Computed values

At the PBEsol level, wurtz-stannite CZSiS (pressure: 10 GPa) shows a computed smallest valence-to-conduction band gap at the same k-point of 1.778 eV. Experimentally, Cu2ZnSiS4 (wurtz-stannite, Pmn21) at ambient pressure has a smallest direct gap of 3.32 eV (300 K).

At the HISS level, rhombohedral ordered Mg₀.₈Zn₀.₂Se (space group R3m) shows a computed smallest valence-to-conduction band gap at the same k-point of 3.410 eV.

At the r²SCAN+D3(BJ)-ATM level, hexagonal LiICl₂ (space group P6₃/mmc) shows a computed smallest valence-to-conduction band gap at the same k-point of 0.982 eV.

At the MS0 level, monoclinic Ag₂SiS₃ (space group Cc) (-2% uniaxial deformation along [010]) shows a computed smallest valence-to-conduction band gap at the same k-point of 1.874 eV.

According to LDA, Hf2S3Se (space group Pm) has a computed smallest valence-to-conduction band gap at the same k-point of 0.648 eV.

At the r²SCAN+SOC level, Cd2Hg2ZnSe5 (space group Cm) shows a computed smallest valence-to-conduction band gap at the same k-point of 0.284 eV.

According to HSE06, rhombohedral CsRbK₂CdAs₂ (space group R3m) has a computed smallest valence-to-conduction band gap at the same k-point of 1.248 eV and a harmonic mean of the directional hole effective masses of 1.428 mₑ.

At the HSE06 level, tetragonal YNbO4 (space group I41/a) (+2.4% biaxial strain in the (001) plane) shows a computed smallest valence-to-conduction band gap at the same k-point of 5.495 eV. In experiments on unstrained YNbO4 (C2/c), the optical gap is 4.4 eV (luminescence excitation spectrum).

At the HSE06 level, tetragonal CsNaHgO₂ (space group I4mm) shows a computed smallest valence-to-conduction band gap at the same k-point of 3.189 eV.

At the r²SCAN+D3(BJ) level, rhombohedral carbonyl sulphide (COS) (space group R3m) (pressure: 4.5 GPa) shows a computed smallest valence-to-conduction band gap at the same k-point of 4.584 eV.

According to HSE06, Li3Lu2ScTe6 (space group P-31m) has a computed smallest valence-to-conduction band gap at the same k-point of 2.307 eV.

At the HSE06+D3(BJ) level, monoclinic NbSe₂Cl₂ (space group C2/m) shows a computed smallest valence-to-conduction band gap at the same k-point of 1.456 eV.

At the optB88-vdW level, tetragonal Hf₃SnO₈ (space group I4̄2m) shows a computed smallest valence-to-conduction band gap at the same k-point of 3.914 eV.

At the WC level, langasite-type Ca₃Ga₃Si₂TaO₁₄ shows a computed smallest valence-to-conduction band gap at the same k-point of 4.158 eV.

According to r²SCAN+rVV10, tetragonal MgHg₂Zn₂Se₅ (space group I4̄m2) has a computed smallest valence-to-conduction band gap at the same k-point of 0.860 eV.

At the GW (G0W0@HSE06) level, cubic TiRhAs (space group F4̄3m) (+2% uniaxial deformation along [111]) shows a computed smallest valence-to-conduction band gap at the same k-point of 2.099 eV.

According to PBEsol0, tetragonal Cu₂CdCl₄ (space group P4̄2m) (same cell size and shape as Cu₂ZnCl₄) has a computed smallest valence-to-conduction band gap at the same k-point of 3.234 eV.

At the HSEsol level, tetragonal Mg₂CdZn₂Te₅ (space group I4̄m2) shows a computed smallest valence-to-conduction band gap at the same k-point of 2.265 eV, a harmonic mean of the directional hole effective masses of 0.341 mₑ, an isotropic shear modulus μ (Hill approximation) of 17.19 GPa, a Young's modulus E in the Hill approximation of 45.71 GPa, an elastic constant C11 of 72.41 GPa and an elastic constant C12 of 23.36 GPa.

According to HSE06, tetragonal Ba₂AgAsO₆ (space group I4/m) (same cell size and shape as Ba₂AgSbO₆) has a computed smallest valence-to-conduction band gap at the same k-point of 1.681 eV.

According to HSE06, rhombohedral SrPdH₂ (space group R3̄m) (same cell size and shape as BaPdH₂) has a computed smallest valence-to-conduction band gap at the same k-point of 1.821 eV.

At the B1WC level, rhombohedral RbRhTe₂ (space group R3̄m) shows a computed smallest valence-to-conduction band gap at the same k-point of 1.429 eV.

According to LAK, tetragonal MgAgP (space group P4/nmm) has a computed smallest valence-to-conduction band gap at the same k-point of 0.294 eV.

According to TASK, SrHfSi2O7 (space group Cmcm) has a computed smallest valence-to-conduction band gap at the same k-point of 6.763 eV.

At the r2SCAN level, monoclinic RbK₂NaBr₄ (space group P2/m) (biaxial ε∥ = +1.5%, (001) plane) shows a computed smallest valence-to-conduction band gap at the same k-point of 4.740 eV.